When Mg4TeSe3 in Pm-3m, #221 (+2% (111) biaxial strain, out-of-plane dimension fixed) is calculated with r2SCAN, the computed energy band gap is 1.67 eV.